Simulation summary

| compound | case | functional | result |
|---|---|---|---|
| B1 barium sulfide | - | PBEsol | ν_H 0.264; polycrystalline P-wave velocity 4.297 km s⁻¹; S-wave velocity of the polycrystalline material 2.432 km s⁻¹; Θ_D (elastic) 253.9 K |
| marcasite-type ruthenium diarsenide | +1% biaxial strain in the (001) plane | PBEsol | E_strain 4.299 meV atom⁻¹; average in-plane stress (tensile positive) 4.191 GPa |